Simulation summary

## NH2/NH-terminated amorphous Si3N4 (4.3 NH2/nm², 4.3 NH/nm²), reaction GeH4 → GeH3* + H* (with the H going to the surface's N, opening one of the surface's Si-N bonds), in-plane cell area 1.16 nm², pressure of the gas 10 Pa
transition-state theory on rev-vdW-DF2//r²SCAN+rVV10 results
remark: this method missed its lab check on sticking probabilities; its edge-sharing tetrahedra may be unusually reactive; one patch of a glass that a learned potential made; the product can fall back, so it assumes a further step that takes 1 s; the slab has a lower form
log10 of the net turnover frequency in s⁻¹ at 150 °C, neglecting competing reactions: -12.7
log10 of the net turnover frequency in s⁻¹ at 250 °C, neglecting competing reactions: -12.4
log10 of the net turnover frequency in s⁻¹ at 350 °C, neglecting competing reactions: -12.1
log10 of the net turnover frequency in s⁻¹ at 450 °C, neglecting competing reactions: -11.9

## amorphous SiO2 surface bearing 4.1 OH groups per nm², reaction O-H* + Hf(MeCp)2Me(OMe) → O-Hf(MeCp)2Me* + MeOH (Hf(MeCp)2Me(OMe) = methoxo(methyl)bis(methylcyclopentadienyl)hafnium) at a full inhibitor layer of bis(dimethylamino)dimethylsilane (bound by SiMe2(NMe2)2 + H* → SiC4H12N* + C2H7N; 2.1 per nm²), in-plane cell area 1.45 nm², pressure of the gas 10 Pa
transition-state theory on optB88-vdW//r²SCAN+rVV10 results
remark: not checked against measurements; one patch of a glass that a learned potential made; the slab has a lower form; with estimated vibrations
log10 of the net turnover frequency in s⁻¹ at 150 °C, neglecting competing reactions: -11.2
log10 of the net turnover frequency in s⁻¹ at 250 °C, neglecting competing reactions: -10.1
log10 of the net turnover frequency in s⁻¹ at 350 °C, neglecting competing reactions: -9.4

## bare Ru(0001) surface, reaction Ru(C6H6)(chd) → Ru(chd)* + C6H6* (Ru(C6H6)(chd) = (benzene)(1,3-cyclohexadiene)ruthenium) at a full inhibitor layer of acetylacetone (enol) (bound by Hacac → C5H7O2* + ½ H2; 2.5 per nm²), in-plane cell area 1.57 nm², pressure of the gas 10 Pa
transition-state theory on optB88-vdW//r²SCAN+rVV10 results
remark: not checked against measurements; an upper limit; from a constrained structure, not a true saddle; the final products' energy is unknown; the inhibitors move aside, over an unknown barrier; the true top may be higher; with estimated vibrations
log10 of the net turnover frequency in s⁻¹ at 150 °C, neglecting competing reactions: -18.7
log10 of the net turnover frequency in s⁻¹ at 250 °C, neglecting competing reactions: -15.5
log10 of the net turnover frequency in s⁻¹ at 350 °C, neglecting competing reactions: -13.3

## bare W(110) surface, reaction HfCp(OMe)3 → C8H13HfO3* + H* (by C-H scission; HfCp(OMe)3 = (cyclopentadienyl)trimethoxohafnium) at a full inhibitor layer of acetic acid (bound by AcOH → C2H3O2* + ½ H2; 7.4 per nm²), less one molecule per cell,, in-plane cell area 1.48 nm², pressure of the gas 10 Pa
transition-state theory on optB88-vdW//r²SCAN+rVV10 results
remark: not checked against measurements; other bonds change too; with estimated vibrations
log10 of the net turnover frequency in s⁻¹ at 150 °C, neglecting competing reactions: -21.5
log10 of the net turnover frequency in s⁻¹ at 250 °C, neglecting competing reactions: -18.8
log10 of the net turnover frequency in s⁻¹ at 350 °C, neglecting competing reactions: -16.9

## amorphous Al2O3 surface bearing 7.2 OH groups per nm², reaction O-H* + MoO2Br2 → O-MoO2Br* + HBr at a full inhibitor layer of bis(dimethylamino)dimethylsilane (bound by SiMe2(NMe2)2 + H* → SiC4H12N* + C2H7N; 1.8 per nm²), less one molecule per cell,, in-plane cell area 1.11 nm², pressure of the gas 10 Pa
transition-state theory on optB88-vdW//r²SCAN+rVV10 results
remark: not checked against measurements; one patch of a glass that a learned potential made; the slab has a lower form; with estimated vibrations
log10 of the net turnover frequency in s⁻¹ at 250 °C, neglecting competing reactions: 4.1
log10 of the net turnover frequency in s⁻¹ at 400 °C, neglecting competing reactions: 3.9
log10 of the net turnover frequency in s⁻¹ at 550 °C, neglecting competing reactions: 3.3

## amorphous HfO2 surface bearing 6.7 OH groups per nm², reaction MoCl5 → MoCl4* + Cl* at a full inhibitor layer of acetylacetone (enol) (bound by Hacac + OH* → C5H7O2* + H2O; 3.3 per nm²), less one molecule per cell,, in-plane cell area 1.19 nm², pressure of the gas 10 Pa
transition-state theory on r²SCAN+rVV10 results
remark: not checked against measurements; from a constrained structure, not a true saddle; one patch of a glass that a learned potential made; other bonds change too; the product can fall back, so it assumes a further step that takes 1 s; the top may be a constrained point on the way into the layer; with estimated vibrations
log10 of the net turnover frequency in s⁻¹ at 250 °C, neglecting competing reactions: 1.3
log10 of the net turnover frequency in s⁻¹ at 400 °C, neglecting competing reactions: -0.6
log10 of the net turnover frequency in s⁻¹ at 550 °C, neglecting competing reactions: -3.0